DFT results

According to r²SCAN+rVV10, an orthorhombic (Pca2_1) Hf0.5Zr0.5O2(001) ferroelectric capacitor with V-terminated VN(111) electrodes at zero bias (8 cation planes thick, ordered alloy, rock-salt VN strained to fit the film, abrupt single-domain model, polarization counted from cubic fluorite, polarized from bottom to top, with one O moved from the film's outermost layer into the electrode at the bottom interface, one per 79 Å², neutral cell) (remark: not checked against measurements; an electrode reconstructed; the defect may be spread over several sites) has a Bader electron transfer ΔN (defect → bottom-electrode atoms) of 0.21, a number of electrons accepted from the defect by the atoms of the top electrode itself, from Bader charge analysis of -0.10, a Bader charge of the shifted O atom of -1.31 e and a depth of the moved O beyond the electrode's first metal plane of 1.05 Å.
At the r²SCAN+rVV10 level, (111)-oriented polar orthorhombic HfO2 (space group Pca2_1) between short-circuited (0001)-oriented ruthenium electrodes (6 cation planes thick, hcp Ru strained to fit the film, abrupt single-domain model, polarization counted from cubic fluorite, polarized from bottom to top, with one O vacancy just under cation plane 2 from the bottom (by its place in the cubic fluorite), on a site that is fourfold in the bulk, one per 45 Å², neutral cell) (remark: not checked against measurements) shows a Bader electron transfer ΔN (defect → bottom-electrode atoms) of 0.54 and a number of electrons accepted from the defect by the atoms of the top electrode itself, from Bader charge analysis of 0.14.
At the r²SCAN+rVV10 level, (001)-oriented polar orthorhombic Hf0.5Zr0.5O2 (space group Pca2_1) between short-circuited (110)-oriented palladium electrodes (8 cation planes thick, ordered alloy, fcc Pd strained to fit the film, abrupt single-domain model, polarization counted from cubic fluorite, polarized from bottom to top, with one O moved from the film's outermost layer into the electrode at the top interface, one per 79 Å², neutral cell) (remark: not checked against measurements; an electrode reconstructed; the defect may be spread over several sites) shows a Bader electron transfer ΔN (defect → bottom-electrode atoms) of 0.09, a number of electrons accepted from the defect by the atoms of the top electrode itself, from Bader charge analysis of -0.19, a Bader charge of the shifted O atom of -0.84 e and a depth of the moved O beyond the electrode's first metal plane of 0.88 Å.